At the harmonic transition-state theory on RPBE//rev-vdW-DF2 level, the reaction PH3* → PH2* + H* on Al-terminated NiAl(100) shows a log10 kf(200 °C) in s⁻¹ of 9.2, a log10 kf(300 °C) in s⁻¹ of 9.7, a log10 kf(400 °C) in s⁻¹ of 10.1, a log10 of the reverse rate coefficient in s⁻¹ per surface site at 300 °C, for unit coverages of the reacting species of 0.1 and a log10 of the reaction probability per incident gas molecule at 300 °C of -2.0.
At the harmonic transition-state theory on rev-vdW-DF2 level, bond scission in MoBr3* yielding MoBr2* + Br* on hexagonal MoSi2(10-11) terminated by Si atoms (remark: this method missed its lab check on barriers; the surface itself rearranges) shows a log10 kf(200 °C) in s⁻¹ of 8.5, a log10 kf(300 °C) in s⁻¹ of 9.2, a log10 kf(400 °C) in s⁻¹ of 9.8 and a log10 of the reverse rate coefficient in s⁻¹ per surface site at 300 °C, for unit coverages of the reacting species of 5.1.
At the harmonic transition-state theory on optB88-vdW//rev-vdW-DF2 level, Al(CH2CHCH2)Cl2* → AlCl2* + CH2CHCH2* on Al-terminated Ni2Al3(10-11) (remark: the same calculation in rev-vdW-DF2 missed its lab check on barriers) shows a log10 kf(200 °C) in s⁻¹ of 8.1, a log10 kf(300 °C) in s⁻¹ of 8.9, a log10 kf(400 °C) in s⁻¹ of 9.5, a log10 of the reverse rate coefficient in s⁻¹ per surface site at 300 °C, for unit coverages of the reacting species of 6.0 and a log10 of the reaction probability per incident gas molecule at 300 °C of 0.0.
At the harmonic transition-state theory on optB88-vdW//rev-vdW-DF2 level, the reaction CH3OH* → CH2OH* + H* on Mo(321) precovered with 9.0 CO per nm² (1.11 nm² cell) (remark: the same calculation in rev-vdW-DF2 missed its lab check on clean surfaces' barriers; the layer has a lower arrangement that the search missed; the search may have missed a lower arrangement of the layer) shows a log10 kf(200 °C) in s⁻¹ of -2.1, a log10 kf(300 °C) in s⁻¹ of 0.4 and a log10 kf(400 °C) in s⁻¹ of 2.1.
At the harmonic transition-state theory on rev-vdW-DF2 level, Br elimination from adsorbed SiBrCl to adsorbed SiCl on Si-terminated ZrSi2(021) (lattice axes c < a < b) (remark: this method missed its lab check on barriers) shows a log10 kf(200 °C) in s⁻¹ of 9.9, a log10 kf(300 °C) in s⁻¹ of 10.4, a log10 kf(400 °C) in s⁻¹ of 10.7 and a log10 of the reverse rate coefficient in s⁻¹ per surface site at 300 °C, for unit coverages of the reacting species of 2.1.
At the harmonic transition-state theory on RPBE//rev-vdW-DF2 level, the reaction Al(EtCp)(CH3)* → Al(CH3)* + (EtCp)* on Al/Ir-terminated IrAl(110) (remark: an adsorbate's ring lies on the surface, and has nearly left its metal) shows a log10 kf(200 °C) in s⁻¹ of 9.8, a log10 kf(300 °C) in s⁻¹ of 10.4 and a log10 kf(400 °C) in s⁻¹ of 10.8.
At the harmonic transition-state theory on RPBE//rev-vdW-DF2 level, the reaction CHCN* → CH* + CN* on Ni/Si-terminated NiSi(010) (axes b < a < c) shows a log10 kf(200 °C) in s⁻¹ of 1.6, a log10 kf(300 °C) in s⁻¹ of 3.6, a log10 kf(400 °C) in s⁻¹ of 4.9 and a log10 of the reverse rate coefficient in s⁻¹ per surface site at 300 °C, for unit coverages of the reacting species of 2.5.
According to harmonic transition-state theory on optB88-vdW//rev-vdW-DF2, the reaction between surface-bound TiF4 and Si that leaves TiF3 and SiF adsorbed on a Ti5Si3(0001) surface terminated by both silicon and titanium (remark: the same calculation in rev-vdW-DF2 missed its lab check on barriers; the program warned about an electronic state; a lower path, on which other bonds change too, may exist) has a base-10 logarithm of the per-site forward rate constant in s⁻¹ at 200 °C and unit coverages of -2.3, a base-10 logarithm of the per-site forward rate constant in s⁻¹ at 300 °C and unit coverages of 0.3, a base-10 logarithm of the per-site forward rate constant in s⁻¹ at 400 °C and unit coverages of 2.2 and a log10 of the reverse rate coefficient in s⁻¹ per surface site at 300 °C, for unit coverages of the reacting species of 0.7.
At the harmonic transition-state theory on rev-vdW-DF2 level, MoCl4* → MoCl3* + Cl* on H-precovered, Si-terminated Mo3Si(110) (14.8 H/nm²) (simulation cell of 1.35 nm² in the surface plane) (remark: this method missed its lab check on clean surfaces' barriers; an adsorbed state may be short-lived; the saddle has no imaginary mode on a rigid slab; the layer rearranges into a higher form than its reference, and a lower one may exist; may be too fast, as any rise to the separated fragments isn't counted) shows a log10 kf(200 °C) in s⁻¹ of 7.9, a log10 kf(300 °C) in s⁻¹ of 8.7 and a log10 kf(400 °C) in s⁻¹ of 9.3.
At the harmonic transition-state theory on optB88-vdW//rev-vdW-DF2 level, the reaction Ru(cymene)(tmm)* → Ru(cyclo[C(CH(CH3)2)CHCHC(CH2)CHCH])(tmm)* + H* on Ru(0001) precovered with 7.5 CO per nm² (1.59 nm² cell, cymene: p-cymene, tmm: trimethylenemethane) (remark: the same calculation in rev-vdW-DF2 missed its lab check on clean surfaces' barriers; may be too fast, as any rise to the separated fragments isn't counted) shows a log10 kf(200 °C) in s⁻¹ of 4.2, a log10 kf(300 °C) in s⁻¹ of 5.5 and a log10 kf(400 °C) in s⁻¹ of 6.4.
At the harmonic transition-state theory on optB88-vdW//rev-vdW-DF2 level, CH3C(CH2)OH* dissociating to CH3C(CH)OH* + H* on Al/Cu-terminated η2-CuAl(001) (b < c < a) (remark: the same calculation in rev-vdW-DF2 missed its lab check on barriers) shows a log10 kf(200 °C) in s⁻¹ of -1.4, a log10 kf(300 °C) in s⁻¹ of 1.3, a log10 kf(400 °C) in s⁻¹ of 3.2, a log10 of the reverse rate coefficient in s⁻¹ per surface site at 300 °C, for unit coverages of the reacting species of 4.4 and a log10 of the reaction probability per incident gas molecule at 300 °C of -0.8.
According to harmonic transition-state theory on rev-vdW-DF2, the elementary step Ir(acac)3* → Ir(acac)2* + acac* on Ir(211) with 5.5 CH3 nm⁻² preadsorbed (1.82 nm² cell, acac: acetylacetonate) (remark: this method missed its lab check on clean surfaces' barriers; may be too fast, as any rise to the separated fragments isn't counted) has a log10 kf(200 °C) in s⁻¹ of -12.2, a log10 kf(300 °C) in s⁻¹ of -7.9, a log10 kf(400 °C) in s⁻¹ of -4.8 and a log10(sr) at 300 °C, with sr the reactive sticking coefficient without blocking by the layer of -21.2.